Relaxed structures from a DFT study of Ni on Si's site at the C core of the Lomer edge dislocation in SiC (F-43m)

They can include metastable forms and reference structures, such as a clean host or a free molecule. Learned potentials proposed many of the starting structures, and made any amorphous part.

The defect in the dipole's cell (C280NiSi279, net moment 2 μB), relaxed in r2SCAN:
560
Lattice="15.3561 -15.482 -1.5404 15.3562 15.482 1.5401 0 0 12.3218" pbc="T T T"
Si 15.315 -13.819 0
C 16.971 -12.723 0
C 13.919 -12.65 0.001
Si 15.751 -9.394 0.002
Si 18.83 -9.441 0
Si 12.738 -9.32 0
Si 9.73 -9.21 0
C 20.432 -8.352 0
C 14.277 -8.265 0
C 17.316 -8.302 0.001
C 8.188 -8.199 -0.001
C 11.27 -8.209 0
Si 6.649 -5.164 0
Si 9.725 -5.163 0
Si 12.733 -5.073 0
Si 15.73 -4.989 0
Si 18.819 -4.948 0
Si 21.964 -4.882 0.002
Si 25.117 -4.877 0
C 8.187 -4.178 0
C 5.178 -4.061 0
C 11.195 -4.06 0
C 14.162 -3.907 0
C 17.212 -3.86 0
C 20.336 -3.79 0
C 26.744 -3.786 -0.001
C 23.533 -3.7 0.004
Si 7.037 -1.04 0
Si 9.336 -1.04 0
Si 4.177 -0.677 0
Si 12.196 -0.677 0
Si 1.125 -0.582 0
Si 15.247 -0.583 0
Si 18.35 -0.517 0.001
Si 28.73 -0.513 -0.002
Si 21.542 -0.369 0.004
Si 25.534 -0.372 -0.001
C 15.068 -14.905 1.54
Si 14.076 -11.563 1.54
Si 17.125 -11.631 1.54
C 18.761 -10.56 1.54
C 15.666 -10.487 1.54
C 12.678 -10.374 1.54
Si 8.187 -7.186 1.54
Si 11.272 -7.188 1.54
Si 14.286 -7.196 1.54
Si 17.326 -7.191 1.54
Si 20.435 -7.204 1.541
Si 23.543 -7.207 1.54
C 6.641 -6.179 1.54
C 9.733 -6.178 1.54
C 12.776 -6.119 1.54
C 15.787 -6.082 1.54
C 18.867 -6.073 1.54
C 21.986 -6.038 1.541
Si 8.187 -3.175 1.54
Si 5.25 -3.018 1.541
Si 11.123 -3.017 1.54
Si 14.038 -2.822 1.54
Si 17.093 -2.759 1.541
Si 20.253 -2.668 1.541
Si 26.83 -2.665 1.54
Si 23.544 -2.541 1.541
C 6.771 -2.05 1.54
C 9.602 -2.049 1.54
C 3.93 -1.759 1.541
C 12.444 -1.759 1.54
C 15.462 -1.671 1.54
C 18.556 -1.612 1.541
C 28.528 -1.61 1.54
C 21.768 -1.482 1.541
C 25.317 -1.481 1.55
Si 6.235 1.435 1.54
Si 10.139 1.436 1.54
Si 3.049 1.598 1.54
Si 13.325 1.598 1.54
Si 16.415 1.661 1.541
Si 19.435 1.756 1.542
Si 27.652 1.757 1.539
Si 22.254 2.083 1.544
Si 24.835 2.083 1.549
C 8.188 2.41 1.54
C 4.781 2.656 1.54
C 11.594 2.655 1.54
C 14.761 2.757 1.54
C 17.814 2.828 1.541
C 20.7 3.044 1.541
C 26.387 3.046 1.541
C 23.544 3.318 1.542
Si 6.623 5.947 1.54
Si 9.753 5.947 1.54
Si 12.902 6.041 1.54
Si 15.983 6.085 1.54
Si 18.994 6.16 1.54
Si 22.005 6.269 1.539
C 8.187 7.112 1.54
C 11.299 7.131 1.54
C 14.417 7.178 1.54
C 17.455 7.216 1.54
C 20.463 7.27 1.539
Si 18.996 10.408 1.54
Si 12.908 10.538 1.538
Si 15.998 10.494 1.54
C 14.515 11.624 1.539
C 17.567 11.574 1.54
Si 15.315 -13.819 3.081
C 16.971 -12.723 3.081
C 13.919 -12.65 3.08
Si 15.751 -9.394 3.079
Si 18.829 -9.441 3.08
Si 12.738 -9.32 3.081
Si 9.73 -9.21 3.081
C 20.432 -8.353 3.08
C 14.277 -8.265 3.08
C 17.316 -8.302 3.08
C 8.188 -8.199 3.082
C 11.27 -8.209 3.081
Si 6.649 -5.163 3.081
Si 9.725 -5.163 3.081
Si 12.733 -5.073 3.081
Si 15.73 -4.989 3.081
Si 18.82 -4.948 3.081
Si 21.965 -4.881 3.081
Si 25.121 -4.88 3.081
C 8.187 -4.178 3.081
C 5.178 -4.06 3.081
C 11.195 -4.06 3.081
C 14.162 -3.907 3.081
C 17.213 -3.861 3.081
C 20.338 -3.791 3.081
C 26.748 -3.792 3.08
C 23.542 -3.695 3.081
Si 7.037 -1.04 3.081
Si 9.336 -1.04 3.081
Si 4.177 -0.677 3.081
Si 12.196 -0.677 3.081
Si 1.125 -0.582 3.081
Si 15.247 -0.583 3.081
Si 18.352 -0.517 3.081
Si 28.733 -0.515 3.08
Si 21.548 -0.368 3.081
Si 25.54 -0.366 3.08
C 5.898 0.377 3.081
C 10.477 0.377 3.081
C 2.799 0.515 3.081
C 13.575 0.515 3.081
C 16.662 0.576 3.081
C 19.758 0.671 3.081
C 27.328 0.674 3.08
C 22.725 1.064 3.081
C 24.362 1.065 3.081
Si 8.188 3.578 3.081
Si 4.908 3.762 3.081
Si 11.467 3.762 3.081
Si 14.606 3.85 3.081
Si 17.655 3.917 3.081
Si 20.608 4.098 3.081
Si 26.481 4.099 3.081
Si 23.545 4.286 3.081
C 6.597 4.784 3.08
C 9.779 4.784 3.08
C 12.97 4.922 3.08
C 16.066 4.992 3.08
C 19.053 5.106 3.081
C 22.014 5.266 3.081
C 25.075 5.267 3.081
Si 11.295 8.28 3.08
Si 14.405 8.291 3.08
Si 17.444 8.285 3.08
Si 20.46 8.291 3.081
C 9.742 9.447 3.08
C 12.863 9.409 3.08
C 15.944 9.4 3.08
C 18.955 9.36 3.081
Si 14.634 12.725 3.08
Si 17.69 12.66 3.08
C 16.267 13.812 3.08
C 15.069 -14.903 4.622
Si 14.085 -11.556 4.616
Si 17.128 -11.629 4.62
C 18.763 -10.559 4.62
C 15.671 -10.483 4.617
C 12.679 -10.376 4.62
Si 8.188 -7.186 4.622
Si 11.272 -7.188 4.621
Si 14.287 -7.197 4.621
Si 17.326 -7.191 4.62
Si 20.435 -7.204 4.62
Si 23.543 -7.207 4.621
C 6.641 -6.179 4.621
C 9.734 -6.178 4.621
C 12.777 -6.119 4.621
C 15.787 -6.083 4.621
C 18.867 -6.074 4.621
C 21.986 -6.038 4.62
Si 8.187 -3.175 4.621
Si 5.25 -3.017 4.621
Si 11.123 -3.017 4.621
Si 14.038 -2.822 4.621
Si 17.093 -2.759 4.621
Si 20.253 -2.668 4.62
Si 26.83 -2.666 4.621
Si 23.544 -2.541 4.621
C 6.771 -2.049 4.621
C 9.603 -2.049 4.621
C 3.93 -1.759 4.621
C 12.444 -1.759 4.621
C 15.462 -1.671 4.621
C 18.556 -1.612 4.621
C 28.528 -1.61 4.621
C 21.768 -1.482 4.62
C 25.317 -1.481 4.611
Si 6.235 1.435 4.621
Si 10.139 1.436 4.621
Si 3.049 1.598 4.621
Si 13.325 1.598 4.621
Si 16.415 1.661 4.621
Si 19.435 1.756 4.62
Si 27.652 1.757 4.622
Si 22.254 2.083 4.617
Si 24.835 2.083 4.613
C 8.188 2.41 4.621
C 4.781 2.656 4.621
C 11.594 2.655 4.621
C 14.761 2.757 4.621
C 17.814 2.829 4.621
C 20.7 3.044 4.62
C 26.387 3.046 4.62
C 23.544 3.318 4.619
Si 6.623 5.946 4.621
Si 9.753 5.946 4.621
Si 12.902 6.041 4.621
Si 15.983 6.085 4.621
Si 18.994 6.16 4.622
Si 22.005 6.269 4.623
C 8.188 7.111 4.621
C 11.299 7.13 4.621
C 14.417 7.178 4.621
C 17.455 7.216 4.621
C 20.463 7.269 4.623
Si 18.997 10.408 4.621
Si 12.91 10.535 4.621
Si 15.999 10.493 4.621
C 14.517 11.623 4.621
C 17.568 11.574 4.621
C 24.354 1.058 6.144
Si 15.324 -13.814 6.16
C 16.977 -12.72 6.16
C 13.938 -12.632 6.152
Si 15.752 -9.394 6.16
Si 18.83 -9.441 6.161
Si 12.738 -9.322 6.161
Si 9.73 -9.211 6.162
C 20.433 -8.352 6.161
C 14.277 -8.266 6.161
C 17.316 -8.302 6.161
C 8.189 -8.199 6.162
C 11.27 -8.21 6.162
Si 6.649 -5.163 6.161
Si 9.725 -5.163 6.161
Si 12.733 -5.073 6.161
Si 15.73 -4.99 6.161
Si 18.819 -4.948 6.161
Si 21.964 -4.882 6.159
Si 25.117 -4.877 6.161
C 8.187 -4.178 6.161
C 5.178 -4.06 6.161
C 11.196 -4.06 6.161
C 14.162 -3.907 6.161
C 17.212 -3.86 6.161
C 20.336 -3.79 6.161
C 26.744 -3.787 6.162
C 23.533 -3.7 6.157
Si 7.037 -1.04 6.161
Si 9.336 -1.04 6.161
Si 4.177 -0.677 6.161
Si 12.196 -0.677 6.161
Si 1.125 -0.582 6.162
Si 15.247 -0.583 6.161
Si 18.35 -0.517 6.16
Si 28.73 -0.513 6.163
Si 21.542 -0.369 6.158
Si 25.534 -0.373 6.162
C 5.898 0.377 6.161
C 10.477 0.377 6.161
C 2.8 0.516 6.162
C 13.574 0.515 6.161
C 16.662 0.575 6.161
C 19.758 0.671 6.159
C 27.328 0.678 6.162
C 22.725 1.061 6.153
Si 8.188 3.578 6.161
Si 4.91 3.762 6.161
Si 11.467 3.762 6.161
Si 14.607 3.85 6.161
Si 17.656 3.916 6.161
Si 20.61 4.094 6.161
Si 26.481 4.096 6.16
Si 23.552 4.279 6.161
C 6.598 4.784 6.161
C 9.779 4.784 6.161
C 12.971 4.922 6.161
C 16.067 4.992 6.161
C 19.056 5.103 6.162
C 22.018 5.259 6.165
C 25.076 5.265 6.162
Si 11.296 8.28 6.161
Si 14.405 8.291 6.162
Si 17.444 8.285 6.162
Si 20.46 8.292 6.162
C 9.742 9.447 6.161
C 12.863 9.409 6.162
C 15.944 9.4 6.162
C 18.955 9.361 6.162
Si 14.634 12.725 6.162
Si 17.69 12.66 6.161
C 16.267 13.812 6.161
C 25.26 -1.509 7.642
C 15.088 -14.896 7.701
Si 14.085 -11.558 7.701
Si 17.129 -11.628 7.701
C 18.764 -10.558 7.701
C 15.672 -10.484 7.701
C 12.677 -10.379 7.701
Si 8.188 -7.185 7.701
Si 11.272 -7.188 7.701
Si 14.287 -7.197 7.701
Si 17.326 -7.191 7.701
Si 20.435 -7.203 7.701
Si 23.543 -7.205 7.701
C 6.641 -6.178 7.701
C 9.734 -6.178 7.701
C 12.777 -6.12 7.701
C 15.787 -6.083 7.701
C 18.867 -6.073 7.701
C 21.986 -6.035 7.701
Si 8.187 -3.175 7.701
Si 5.25 -3.017 7.701
Si 11.123 -3.017 7.701
Si 14.038 -2.822 7.701
Si 17.092 -2.759 7.701
Si 20.25 -2.666 7.701
Si 26.814 -2.646 7.711
Si 23.543 -2.534 7.695
C 6.771 -2.049 7.701
C 9.603 -2.049 7.701
C 3.93 -1.759 7.702
C 12.444 -1.759 7.701
C 15.461 -1.67 7.701
C 18.554 -1.612 7.701
C 28.522 -1.605 7.704
C 21.761 -1.475 7.701
Si 6.237 1.436 7.701
Si 10.139 1.436 7.701
Si 3.053 1.599 7.701
Si 13.326 1.598 7.701
Si 16.415 1.661 7.701
Si 19.435 1.754 7.699
Si 27.682 1.775 7.699
Si 24.855 2.047 7.675
Si 22.256 2.073 7.687
C 8.189 2.41 7.701
C 4.784 2.657 7.701
C 11.595 2.655 7.701
C 14.762 2.757 7.701
C 17.815 2.827 7.701
C 20.705 3.038 7.702
C 26.388 3.039 7.7
C 23.557 3.299 7.705
Si 6.623 5.947 7.701
Si 9.753 5.947 7.702
Si 12.903 6.041 7.702
Si 15.983 6.085 7.702
Si 18.995 6.159 7.702
Si 22.006 6.268 7.703
C 8.188 7.112 7.701
C 11.299 7.131 7.702
C 14.417 7.178 7.702
C 17.456 7.215 7.702
C 20.464 7.269 7.702
Si 18.996 10.409 7.702
Si 12.908 10.538 7.704
Si 15.998 10.495 7.702
C 14.515 11.624 7.703
C 17.567 11.575 7.701
Si 15.324 -13.814 9.242
C 16.977 -12.72 9.242
Si 15.752 -9.394 9.242
Si 18.83 -9.441 9.242
Si 12.738 -9.322 9.241
Si 9.73 -9.211 9.241
C 20.433 -8.352 9.242
C 14.277 -8.266 9.241
C 17.316 -8.302 9.242
C 8.189 -8.199 9.241
C 11.27 -8.21 9.241
Si 6.649 -5.163 9.242
Si 9.725 -5.163 9.241
Si 12.733 -5.073 9.241
Si 15.73 -4.989 9.241
Si 18.819 -4.948 9.241
Si 21.966 -4.877 9.241
Si 25.115 -4.873 9.241
C 8.187 -4.178 9.242
C 5.178 -4.06 9.242
C 11.196 -4.059 9.242
C 14.162 -3.907 9.241
C 17.212 -3.86 9.241
C 20.336 -3.789 9.241
C 26.74 -3.783 9.241
C 23.536 -3.689 9.241
Si 7.038 -1.04 9.242
Si 9.337 -1.04 9.242
Si 4.181 -0.678 9.242
Si 12.196 -0.677 9.242
Si 1.133 -0.581 9.242
Si 15.247 -0.583 9.241
Si 18.348 -0.518 9.241
Si 28.734 -0.502 9.241
Si 21.526 -0.37 9.241
Ni 25.566 -0.355 9.241
C 5.901 0.377 9.242
C 10.477 0.377 9.242
C 2.806 0.517 9.242
C 13.575 0.515 9.242
C 16.662 0.575 9.242
C 19.757 0.67 9.242
C 27.428 0.76 9.241
C 22.733 1.058 9.242
C 24.286 1.082 9.242
Si 8.189 3.578 9.242
Si 4.911 3.763 9.242
Si 11.467 3.762 9.242
Si 14.607 3.85 9.242
Si 17.657 3.916 9.242
Si 20.612 4.092 9.242
Si 26.48 4.091 9.241
Si 23.552 4.272 9.242
C 6.598 4.784 9.242
C 9.779 4.784 9.242
C 12.971 4.922 9.242
C 16.067 4.991 9.242
C 19.057 5.102 9.242
C 22.021 5.256 9.242
C 25.076 5.262 9.241
Si 11.294 8.282 9.242
Si 14.404 8.291 9.242
Si 17.444 8.285 9.242
Si 20.46 8.293 9.242
C 9.741 9.449 9.242
C 12.862 9.41 9.243
C 15.943 9.4 9.242
C 18.954 9.361 9.242
Si 14.629 12.729 9.243
Si 17.689 12.661 9.241
C 16.266 13.813 9.242
C 13.938 -12.632 9.251
C 15.069 -14.903 10.78
Si 14.085 -11.556 10.786
Si 17.128 -11.629 10.783
C 18.763 -10.558 10.782
C 15.671 -10.483 10.785
C 12.679 -10.376 10.782
Si 8.188 -7.186 10.781
Si 11.272 -7.188 10.781
Si 14.287 -7.197 10.782
Si 17.326 -7.191 10.782
Si 20.435 -7.202 10.782
Si 23.543 -7.205 10.781
C 6.641 -6.179 10.781
C 9.734 -6.178 10.781
C 12.777 -6.119 10.781
C 15.787 -6.082 10.782
C 18.866 -6.073 10.782
C 21.986 -6.035 10.782
Si 8.187 -3.175 10.782
Si 5.25 -3.018 10.782
Si 11.123 -3.017 10.782
Si 14.038 -2.822 10.782
Si 17.092 -2.759 10.782
Si 20.25 -2.666 10.782
Si 26.814 -2.646 10.772
Si 23.543 -2.534 10.788
C 6.771 -2.05 10.782
C 9.603 -2.049 10.782
C 3.93 -1.759 10.782
C 12.443 -1.759 10.782
C 15.461 -1.671 10.782
C 18.554 -1.612 10.782
C 28.522 -1.605 10.779
C 21.761 -1.475 10.782
C 25.259 -1.508 10.84
Si 6.237 1.436 10.782
Si 10.139 1.436 10.782
Si 3.053 1.599 10.782
Si 13.326 1.598 10.782
Si 16.415 1.661 10.782
Si 19.435 1.754 10.784
Si 27.682 1.774 10.784
Si 24.854 2.047 10.809
Si 22.256 2.073 10.796
C 8.189 2.41 10.782
C 4.784 2.657 10.782
C 11.595 2.655 10.782
C 14.762 2.757 10.782
C 17.815 2.827 10.782
C 20.705 3.038 10.782
C 26.388 3.039 10.783
C 23.556 3.299 10.779
Si 6.623 5.947 10.782
Si 9.753 5.947 10.782
Si 12.902 6.041 10.782
Si 15.983 6.085 10.782
Si 18.995 6.159 10.781
Si 22.006 6.268 10.78
C 8.188 7.112 10.782
C 11.299 7.131 10.782
C 14.417 7.178 10.782
C 17.456 7.215 10.781
C 20.464 7.269 10.781
Si 18.996 10.409 10.782
Si 12.905 10.541 10.782
Si 15.997 10.495 10.782
C 14.513 11.625 10.782
C 17.566 11.575 10.782
C 5.898 0.377 12.322
C 10.477 0.377 12.322
C 2.8 0.516 12.322
C 13.575 0.515 12.322
C 16.662 0.575 12.322
C 19.758 0.671 12.324
C 27.328 0.678 12.32
C 22.725 1.061 12.33
C 24.354 1.058 12.34
Si 8.188 3.578 12.322
Si 4.91 3.763 12.322
Si 11.467 3.762 12.322
Si 14.607 3.85 12.322
Si 17.656 3.916 12.322
Si 20.61 4.094 12.322
Si 26.481 4.096 12.322
Si 23.552 4.279 12.322
C 6.598 4.784 12.322
C 9.779 4.784 12.322
C 12.971 4.922 12.322
C 16.067 4.992 12.322
C 19.056 5.103 12.321
C 22.018 5.259 12.318
C 25.076 5.265 12.321
Si 11.294 8.282 12.322
Si 14.404 8.291 12.321
Si 17.443 8.285 12.321
Si 20.46 8.292 12.321
C 9.741 9.449 12.322
C 12.862 9.41 12.321
C 15.943 9.4 12.321
C 18.954 9.361 12.321
Si 14.629 12.729 12.321
Si 17.689 12.66 12.322
C 16.267 13.813 12.322
